1. Ta in place of Hf paired with N in place of O at the 180° domain wall on (010) in polar orthorhombic (Pca21) Hf0.5Zr0.5O2, with the tetragonal pattern reversed and the polar layers in register, which is locally Pbca, cations ordered in planes that alternate along c, charge 0, defect at (0, 0, 0) and (0.25, -0.25, 0.25) of the non-polar parent's cell, 3-fold O site, one defect per 53 Å² of wall, wall moving with oxygen crossing the cation plane: r²SCAN+rVV10 (remark: not checked against measurements) activation energy for the domain wall to step through the defect (easier direction) 0.764 eV, migration barrier for the domain-wall step through the defect, harder direction 0.868 eV, highest overall energy barrier for domain-wall motion past the defect in the easier direction 0.826 eV, overall activation energy for the domain wall to cross the defect, harder direction 0.868 eV, total barrier to moving the same area of domain wall with no defect present 0.743 eV
2. Sc-for-Al substitution at the (11-20) 180° domain wall of wurtzite-structure AlN, the armchair inversion boundary, charge 0, one defect per 107 Å² of wall, wall moving held flat: PBEsol on r²SCAN+rVV10 geometries (remark: not checked against measurements) activation energy for the domain wall to step through the defect (easier direction) 1.711 eV, migration barrier for the domain-wall step through the defect, harder direction 1.711 eV, highest overall energy barrier for domain-wall motion past the defect in the easier direction 1.959 eV, overall activation energy for the domain wall to cross the defect, harder direction 1.960 eV, total barrier to moving the same area of domain wall with no defect present 1.873 eV
3. O vacancy at the 180° domain wall on (010) in polar orthorhombic (Pca2₁) ZrO2, with the tetragonal pattern reversed and the polar layers in register, which is locally Pbca, charge 0, defect at (0.25, 0.25, 0.25) of the non-polar parent's cell, 4-fold O site, one defect per 54 Å² of wall, wall moving with oxygen crossing the cation plane: HSE06 on r²SCAN+rVV10 geometries (remark: not checked against measurements) activation energy for the domain wall to step through the defect (easier direction) 0.797 eV, migration barrier for the domain-wall step through the defect, harder direction 0.817 eV, highest overall energy barrier for domain-wall motion past the defect in the easier direction 0.797 eV, overall activation energy for the domain wall to cross the defect, harder direction 0.817 eV, total barrier to moving the same area of domain wall with no defect present 0.768 eV
4. a vacancy of N at the 180° domain wall on (10-10) in wurtzite AlN, the zigzag inversion boundary IDB*, at +2% biaxial strain across the polar axis, charge +1, one defect per 93 Å² of wall, wall moving held flat: r²SCAN on r²SCAN+rVV10 geometries (remark: not checked against measurements; uncorrected for its images' field, which can attract the wall) activation energy for the domain wall to step through the defect (easier direction) 2.205 eV, migration barrier for the domain-wall step through the defect, harder direction 2.417 eV, highest overall energy barrier for domain-wall motion past the defect in the easier direction 2.734 eV, overall activation energy for the domain wall to cross the defect, harder direction 2.748 eV
5. Hf-for-Al substitution at the (21-30) 180° domain wall of wurtzite-structure AlN, an IDB* with a kink every 2½ cells, whose step moves those kinks, at -2% biaxial strain across the polar axis, charge +1, one defect per 81 Å² of wall: r²SCAN+rVV10 (remark: not checked against measurements; uncorrected for its images' field, which can attract the wall) activation energy for the domain wall to step through the defect (easier direction) 0.967 eV, migration barrier for the domain-wall step through the defect, harder direction 0.980 eV, highest overall energy barrier for domain-wall motion past the defect in the easier direction 1.368 eV, overall activation energy for the domain wall to cross the defect, harder direction 1.377 eV
6. O vacancy at the 180° domain wall on (010) in polar orthorhombic (Pca2₁) HfO2, with the tetragonal pattern reversed and the polar layers in register, which is locally Pbca, charge 0, defect at (0.25, 0.75, 0.25) of the non-polar parent's cell, 3-fold O site, one defect per 106 Å² of wall, wall moving with oxygen crossing the cation plane: HSE06 on r²SCAN+rVV10 geometries (remark: not checked against measurements) activation energy for the domain wall to step through the defect (easier direction) 1.477 eV, migration barrier for the domain-wall step through the defect, harder direction 1.527 eV, highest overall energy barrier for domain-wall motion past the defect in the easier direction 1.755 eV, overall activation energy for the domain wall to cross the defect, harder direction 1.763 eV, total barrier to moving the same area of domain wall with no defect present 1.720 eV
7. tetragonal BaTiO3 with Fe replacing Ti at the 180° domain wall on (100), with a and b clamped to SrTiO3, charge -1, defect at (0.5, 0.5, 0.5) of the non-polar parent's cell, one defect per 65 Å² of wall, wall moving held flat: PBEsol on r²SCAN+rVV10 geometries (remark: not checked against measurements; uncorrected for its images' field, which can attract the wall) activation energy for the domain wall to step through the defect (easier direction) 0.195 eV, migration barrier for the domain-wall step through the defect, harder direction 0.196 eV, highest overall energy barrier for domain-wall motion past the defect in the easier direction 0.314 eV, overall activation energy for the domain wall to cross the defect, harder direction 0.314 eV
8. Y-for-Ga substitution at the (21-30) 180° domain wall of wurtzite-structure GaN, an IDB* with a kink every 2½ cells, whose step moves those kinks, charge 0, one defect per 87 Å² of wall: LDA on r²SCAN+rVV10 geometries (remark: not checked against measurements) activation energy for the domain wall to step through the defect (easier direction) 0.836 eV, migration barrier for the domain-wall step through the defect, harder direction 0.849 eV, highest overall energy barrier for domain-wall motion past the defect in the easier direction 1.323 eV, overall activation energy for the domain wall to cross the defect, harder direction 1.403 eV, total barrier to moving the same area of domain wall with no defect present 1.146 eV
9. O-for-N substitution at the (21-30) 180° domain wall of wurtzite-structure GaN, an IDB* with a kink every 2½ cells, whose step moves those kinks, charge +1, one defect per 87 Å² of wall: PBEsol on r²SCAN+rVV10 geometries (remark: not checked against measurements; uncorrected for its images' field, which can attract the wall) activation energy for the domain wall to step through the defect (easier direction) 0.925 eV, migration barrier for the domain-wall step through the defect, harder direction 0.926 eV, highest overall energy barrier for domain-wall motion past the defect in the easier direction 1.285 eV, overall activation energy for the domain wall to cross the defect, harder direction 1.314 eV
10. Y_Hf–V_O complex at the 180° (110) domain wall in orthorhombic Pca2_1 HfO2, with the tetragonal pattern reversed and the polar layers in register, charge +1, defect at (0, 0, 0) and (0.25, -0.25, 0.25) of the non-polar parent's cell, 3-fold O site, one defect per 73 Å² of wall, wall moving with oxygen crossing the cation plane: r²SCAN+rVV10 (remark: not checked against measurements; depends on the cell's width; an upper bound; uncorrected for its images' field, which can attract the wall) activation energy for the domain wall to step through the defect (easier direction) 0.179 eV, migration barrier for the domain-wall step through the defect, harder direction 1.160 eV, highest overall energy barrier for domain-wall motion past the defect in the easier direction 1.339 eV, overall activation energy for the domain wall to cross the defect, harder direction 1.340 eV
11. F in place of O at the 180° domain wall on (100) in tetragonal PbTiO3, with a and b clamped to SrTiO3, charge +1, defect at (0.5, 0, 0.5) of the non-polar parent's cell, one defect per 65 Å² of wall, wall moving held flat: HSE06 on r²SCAN+rVV10 geometries (remark: not checked against measurements; uncorrected for its images' field, which can attract the wall; may not be converged with the cell's length) activation energy for the domain wall to step through the defect (easier direction) 0.558 eV, migration barrier for the domain-wall step through the defect, harder direction 0.558 eV, highest overall energy barrier for domain-wall motion past the defect in the easier direction 0.558 eV, overall activation energy for the domain wall to cross the defect, harder direction 0.558 eV
12. Ce substituting for Zr at the 180° domain wall on (010) in ferroelectric orthorhombic (Pca2_1) ZrO2, with the tetragonal pattern kept and the polar layers in register, charge 0, defect at (0, 0, 0) of the non-polar parent's cell, one defect per 54 Å² of wall, wall moving with oxygen staying in its cation tetrahedron: PBEsol on r²SCAN+rVV10 geometries (remark: not checked against measurements) activation energy for the domain wall to step through the defect (easier direction) 0.072 eV, migration barrier for the domain-wall step through the defect, harder direction 0.188 eV, highest overall energy barrier for domain-wall motion past the defect in the easier direction 0.379 eV, overall activation energy for the domain wall to cross the defect, harder direction 0.379 eV, total barrier to moving the same area of domain wall with no defect present 0.098 eV
13. Gd in place of Hf paired with a vacancy of O at the 180° domain wall on (010) in polar orthorhombic (Pca21) Hf0.5Zr0.5O2, with the tetragonal pattern reversed and the polar layers in register, which is locally Pbca, cations ordered in planes that alternate along c, charge +1, defect at (0, 0, 0) and (0.25, -0.25, 0.25) of the non-polar parent's cell, 3-fold O site, one defect per 53 Å² of wall, wall moving with oxygen crossing the cation plane: r²SCAN on r²SCAN+rVV10 geometries (remark: not checked against measurements; uncorrected for its images' field, which can attract the wall) activation energy for the domain wall to step through the defect (easier direction) 0.882 eV, migration barrier for the domain-wall step through the defect, harder direction 1.019 eV, highest overall energy barrier for domain-wall motion past the defect in the easier direction 0.970 eV, overall activation energy for the domain wall to cross the defect, harder direction 1.019 eV
14. La-for-Al substitution at the (11-20) 180° domain wall of wurtzite-structure AlN, the armchair inversion boundary, charge 0, one defect per 107 Å² of wall, wall moving held flat: HSE06 on r²SCAN+rVV10 geometries (remark: not checked against measurements) activation energy for the domain wall to step through the defect (easier direction) 1.837 eV, migration barrier for the domain-wall step through the defect, harder direction 1.837 eV, highest overall energy barrier for domain-wall motion past the defect in the easier direction 2.216 eV, overall activation energy for the domain wall to cross the defect, harder direction 2.217 eV, total barrier to moving the same area of domain wall with no defect present 2.017 eV
15. Zr substituting for Hf at the 180° domain wall on (100) in ferroelectric orthorhombic (Pca2_1) HfO2, with the tetragonal pattern kept and the polar layers in register, charge 0, defect at (0.5, 0, 0.5) of the non-polar parent's cell, one defect per 51 Å² of wall, wall moving with oxygen staying in its cation tetrahedron: r²SCAN+rVV10 (remark: not checked against measurements; the fixed cell favours places midway through a step; depends on the cell's width) activation energy for the domain wall to step through the defect (easier direction) 0.289 eV, migration barrier for the domain-wall step through the defect, harder direction 0.289 eV, highest overall energy barrier for domain-wall motion past the defect in the easier direction 0.312 eV, overall activation energy for the domain wall to cross the defect, harder direction 0.312 eV
16. Sr substituting for Hf at the 180° domain wall on (100) in ferroelectric orthorhombic (Pca2_1) HfO2, with the tetragonal pattern reversed and the polar layers in register, charge -2, defect at (0, 0, 0) of the non-polar parent's cell, one defect per 51 Å² of wall, wall moving with oxygen crossing the cation plane: r²SCAN+rVV10 (remark: not checked against measurements; uncorrected for its images' field, which can attract the wall) activation energy for the domain wall to step through the defect (easier direction) 0.076 eV, migration barrier for the domain-wall step through the defect, harder direction 0.328 eV, highest overall energy barrier for domain-wall motion past the defect in the easier direction 0.486 eV, overall activation energy for the domain wall to cross the defect, harder direction 0.536 eV